First-principles data

NiLu₂BaO₅ [Immm] by HSE06 -> largest spin moment on one atom 1.704 μB
Ag₂Gd [I4/mmm], La replacing Gd, 1 in 9 by r2SCAN -> density of states within about 0.4 eV of the Fermi level 0.439 states/eV per atom, spin polarisation near the Fermi level 4.84 %, net spin moment of the cell 58.6 μB, largest spin moment on one atom 7.174 μB
LaYSi2 [Amm2] by PBEsol -> bulk modulus 80 GPa
Tl₂RbCsI₄ [P2/m], Hg replacing Tl (site 1 of 2), 1 in 8 by HSE06 -> substitution energy 1.8 eV
KVSe2 [P63/mmc], (11-20) surface, 3.5 Å film by HSE12 (remark: doubtful: the cells may differ in a second way, such as a distortion that only some of them made, so their differences needn't come from the stated change) -> electron affinity 2.8 eV
VPt3S4Se4, Fe substituting for Pt (next to 3 S and 3 Se) in a sheet, 1 in 9 by PBEsol (remark: doubtful: the cell isn't fully relaxed) -> substitution energy 0.3 eV
Ag₃TeSe₃F [R3m] by PBEsol -> volume 26 Å³/atom
KAg3ZrS4 [P-43m] by HSE06 -> energy of formation -0.9 eV/atom